DFT results

Formula; Symmetry; Case; Method; Remark; Result
CHCCHCHCCH/Ru(10-11); -; -; RPBE//rev-vdW-DF2; the same calculation in rev-vdW-DF2 missed its lab check; "E_ad (negative = bound) -4.90 eV; E_form using CH4 gas and H2 gas as references 6.88 eV"
diamond-cubic germanium; No. 227; Se_Ge center, neutral charge state; r2SCAN; "rough, as its electronic state depends on the k-points; sensitive to a small gap between the defect's levels"; "Se–Ge stretching force constant for the nearest Ge atom 2.6 eV/Å²; k_stretch(Se–Ge) for the 2nd–4th closest Ge atoms to Se 2.0 eV/Å²"